Computed values

At the r2SCAN level, the point defect V_Sb^× (site 4 of 5) in rhombohedral Al6 As3 In2 Sb5 (R3m, No. 160) (48-atom cell, from the pure elements) (remark: doubtful: it includes the strain energy of another functional's geometry) shows a defect formation enthalpy ΔH_f of 3.84 eV. At the r2SCAN level, the orthorhombic Fe1 Zr3 (100) surface (Cmcm, No. 63) (6.5 Å film) (remark: doubtful: the cells may be in different spin or electronic states, so their differences needn't come from the stated change) shows a specific surface energy of 1.85 J/m^2. At the HSE06 level, the tetragonal Ga2 La1 Sc2 (100) surface (I4/mmm, No. 139) (8.8 Å film) shows a work function Φ of 3.04 eV. At the HSE06 level, rhombohedral Al6 As5 P1 (R3, No. 146) shows a volume of 22.4 A^3/atom. At the PET-OMat-S (machine-learned potential) level, tetragonal Fe1 Pt1 Sc2 (P4/mmm, No. 123) shows a formation energy of -0.68 eV/atom. At the PBEsol level, monoclinic Gd2 O1 S2 (P21/c, No. 14) shows a net magnetization of 2.80 μ_B/atom. According to HSE06, tetragonal Al4 In1 N5 (I4/m, No. 87) has a volume of 9.2 A^3/atom. According to r2SCAN, a neutral Mo-on-Bi antisite in MoBiF6 (R-3) (32-atom cell, from the pure elements) has a defect formation enthalpy ΔH_f of -0.01 eV. At the OFR2 level, the point defect Fe_Rh in cubic Cu4 Nb1 Rh1 (F-43m, No. 216) (1 in 4) shows a substitutional energy of 1.48 eV. According to HSE06, a neutral Mo vacancy (next to 2 Mo and 6 W) in W3Mo5 (Im-3m) (32-atom cell) has an electronic density of states near the Fermi level (within about 0.4 eV) of 0.396 states/eV per atom. At the r2SCAN level, the rhombohedral Ge3 S2 Se2 Sn1 (11-20) surface (R3m, No. 160) (5.9 Å film) shows a computed minimum vertical band gap of 0.828 eV. According to HSE06, the point defect Sn_Ga in orthorhombic Cs1 Ga1 H4 (Pnma, No. 62) (25% Sn) has a computed largest E_g near the Fermi energy of 1.293 eV and a computed HOMO-LUMO energy gap ΔE_HL of 0.000 eV. According to PET-OMAD-S (machine-learned potential), the hexagonal Ag1 Al1 Zr1 (10-10) surface (P-62m, No. 189) (5.9 Å film) has a specific surface energy of 1.87 J/m^2. At the r2SCAN level, the (001) surface of Pt8Sn (I4/mmm) (5.9 Å film) shows a work function Φ of 5.49 eV. According to r²SCAN+D3(BJ), NbNi2Te2Se (P21/m) has an electronic density of states near the Fermi level (within about 0.4 eV) of 0.544 states/eV per atom. At the PBEsol level, the monoclinic Hf1 K1 O3 (001) surface (C2/c, No. 15) (8.3 Å film) shows a CBM depth below vacuum of 2.41 eV. At the r2SCAN level, the point defect Zn_In (8-fold site) in tetragonal In5 La9 Ru4 (I4/mmm, No. 139) (1 in 10) shows an electronic density of states near the Fermi level (within about 0.4 eV) of 0.740 states/eV per atom. According to r2SCAN, the point defect Mg_Pd^× (site 4 of 4) in tetragonal Mg1 Pd9 Ti2 (P4/mmm, No. 123) (48-atom cell) has an average nearest-neighbor outward relaxation at the defect site of 0.020 angstrom and a maximum change in position of a host atom of 0.165 angstrom. According to WC, Ca4SnGeTe6 (C2/m) (remark: doubtful: it includes the strain energy of another functional's geometry) has a formation energy of -1.13 eV/atom. At the PBEsol level, the tetragonal Mo1 N1 Ti1 (100) surface (P4/nmm, No. 129) (6.1 Å film) shows an electronic density of states near the Fermi level (within about 0.2 eV) of 0.969 states/eV per atom. According to r²SCAN+SOC, hexagonal Al1 Sb2 Y6 (P-62m, No. 189) (remark: doubtful: it includes the strain energy of another functional's geometry) has a formation energy of -0.75 eV/atom. At the r2SCAN level, the point defect V_Mo^× in orthorhombic Mg1 Mo1 O4 (Cmcm, No. 63) (36-atom cell) shows a net spin magnetization integrated over the cell of 2 μ_B and a largest atomic spin magnetic moment of 0.853 μ_B. At the SCAN level, the point defect In_Te in rhombohedral O3 Te1 (R-3c, No. 167) (1 in 8) (remark: doubtful: it includes the strain energy of another functional's geometry) shows a substitutional energy of 4.08 eV. At the HSE06 level, the point defect Al_Ti in monoclinic Mg1 O8 Ta2 Ti1 (C2, No. 5) (1 in 4) shows a computed largest E_g near the Fermi energy of 3.891 eV, a computed HOMO-LUMO energy gap ΔE_HL of 0.090 eV, a net spin magnetization integrated over the cell of 1 μ_B and a largest atomic spin magnetic moment of 0.250 μ_B.